First-principles data

La2PtN2 [I4/mmm], (001) surface, 12.6 Å film; HSE06; electron affinity χ 2.51 eV
LiC2HO2 [P-1], (010) surface, 14.1 Å film; N12; electron affinity χ 3.08 eV
BaCo2F6 (11-20) [#162], film 8.0 angstroms in thickness; HISS; electron affinity χ 1.89 eV
indium phosphate (100) [#82], film 7.8 angstroms in thickness; HSE12s; electron affinity χ 4.37 eV
Hf3TiSe8 [R-3m], sheet, 2 layers; vdW-DF3-opt1; electron affinity χ 5.45 eV
GeS2Se2Sn [#8], isolated sheet, 1-layer; HSE06+D3 (remark: doubtful); electron affinity χ 5.18 eV
Al4InSb5 (100) [#119], film 4.4 angstroms in thickness; r²SCAN; electron affinity χ 3.64 eV
Al4As3InSb2 (010) [#44], film 8.4 angstroms in thickness; PBEsol+D3; electron affinity χ 4.04 eV
InAlPSb [Cc], (010) surface, 4.2 Å film; HISS+SOC; electron affinity χ 3.51 eV
orthorhombic lanthanum yttrium oxide (001), film 5.8 angstroms in thickness; WC; electron affinity χ 1.68 eV
AlP3 (10-11) [#166], film 10.2 angstroms in thickness; HSE12; electron affinity χ 3.79 eV
SSb2SeTe [#8], isolated sheet, 2 monolayers; HSE06+D3 (remark: doubtful); electron affinity χ 5.12 eV
In2SeTe [#186], isolated sheet, 2 monolayers; HSE06+D3 (remark: doubtful); electron affinity χ 4.56 eV
CsF6LaRb2 (010) [#12], film 10.5 angstroms in thickness; HSE06; electron affinity χ 1.69 eV
Al4AsPSb2 (010) [#8], film 4.1 angstroms in thickness; r²SCAN; electron affinity χ 3.65 eV
BiGaSb2Se6, neutral Sb vacancy defect (5-fold site) in a sheet, calculated in a cell of 20 atoms; r²SCAN (remark: doubtful); electron affinity χ 5.36 eV
Br6Ca2Mn [#12], isolated sheet, 1-layer; LDA; electron affinity χ 4.48 eV
magnesium boron nitride (110) [#123], film 6.5 angstroms in thickness; HSE12s; electron affinity χ 2.83 eV
AsBa2BiCd (100) [#36], film 9.4 angstroms in thickness; PBEsol; electron affinity χ 2.99 eV
Cd2OS [I-42d], (110) surface, 7.7 Å film; LDA; electron affinity χ 5.10 eV
Ga2MnO8W (010) [#65], film 10.0 angstroms in thickness; HSEsol; electron affinity χ 6.37 eV
Li2HfBr6 [P-31m], sheet, 2 layers; r2SCAN+D3(BJ); electron affinity χ 3.84 eV
Mg3O4Zn (100) [#129], film 6.0 angstroms in thickness; r²SCAN; electron affinity χ 2.93 eV
Cu2MgSe3SiTe (010) [#8], film 8.2 angstroms in thickness; PBEsol; electron affinity χ 3.94 eV
Mo4S8Se2Ti [#8], isolated sheet, 1-layer; HSE03 (remark: doubtful); electron affinity χ 5.80 eV
Ag2CdGeSeTe3 (010) [#8], film 8.8 angstroms in thickness; PBEsol+D3; electron affinity χ 4.37 eV
HfS8Ti2Zr [#12], isolated sheet, 2 monolayers; rev-vdW-DF2; electron affinity χ 5.85 eV
RbLiRuF6 [P312], (11-20) surface, 10.6 Å film; r²SCAN; electron affinity χ 5.96 eV
HgMgS2 (010) [#26], film 14.0 angstroms in thickness; PBEsol+D3; electron affinity χ 4.89 eV
CdI2O2Pb2, N at the O position in a sheet, 1-in-10 replacement; HISS; electron affinity χ 4.63 eV
NaBaAgSnSe4 [I-4], (100) surface, 3.7 Å film; r2SCAN+SOC; electron affinity χ 3.76 eV
Cs2I3K, (11-20)-oriented film, around 10 Å thick, {110} surface in the parent cubic setting, substitutional Rb on the outermost Cs sites; PBEsol; electron affinity χ 1.89 eV